At the HSE06 level, the neutral point defect Te_Se (3-fold site) in ordered GeS0.125Se0.25Te0.625 (space group Pm, #6) (32 atoms per supercell, pure elements as reference) shows an E_form of 0.25 eV.

According to r²SCAN, the neutral point defect Va_In (next to 3 Ag, 5 Au and 4 In) in In3Ag4Au5 (space group Cm, #8) (36 atoms per supercell, pure elements as reference) (remark: doubtful) has an E_form of 0.62 eV.

According to r2SCAN+D3(BJ), the neutral point defect Te_Cd in ordered Cd0.25Zn0.75S0.5Te0.5 (space group Pm, #6) (32 atoms per supercell, pure elements as reference) has an E_form of 2.62 eV.

According to r²SCAN, the neutral point defect H_i in RhRuSr2O6 (space group R-3, #148) (30 atoms per supercell, pure elements as reference) has an E_form of 0.19 eV.